Computed values

Task: estimate the optB88-vdW//rev-vdW-DF2 result for the reaction NH3* → NH2* + H* on Ir(111) precovered with 1.9 (EtCp) per nm² (1.61 nm² cell) (remark: the same calculation in rev-vdW-DF2 missed its lab check on clean surfaces' barriers; the clean surface's cell may differ in width).
Answer: TS energy shift, covered minus clean surface, gas-referenced 0.25 eV